Calculated properties

crystal  space group  functional  remark  NbIr₃–NbCo₃ mixing energy (Pm3̄m endmembers as reference) [meV/atom]
Nb₂Co₃Ir₃  Fmmm, #69  DFT (LDA)  doubtful: it includes the strain energy of another functional's geometry  26.13